{"compound": "Ga_Hf defect near the interface between amorphous HfO2 and the amorphous In3GaZn2O8 beneath it", "system": "layer: amorphous HfO2, distance from interface 1: 1.9 Å, bonded atoms: 8 O", "method": "TASK", "remark": "one site in one model; one charge is only metastable; the same calculation in HSE06 missed its lab check", "(0/-1) charge transition level above the a-In3GaZn2O8 VBM [eV]": -0.06}
{"compound": "nitrogen substituting for oxygen together with added hydrogen near the amorphous Al2O3/amorphous In3GaZn2O8 interface", "system": "in the amorphous In3GaZn2O8, 0.1 Å away from interface 1", "method": "TASK", "remark": "one site in one model; one charge is only metastable; the glass itself may hold the carrier; the passivant doesn't stay bonded at the defect; includes a wider rearrangement of the stack; an unsure charge correction; its depth differs with its charge; the same calculation in HSE06 missed its lab check", "(+6/+5) charge transition level above the a-In3GaZn2O8 VBM [eV]": -0.32}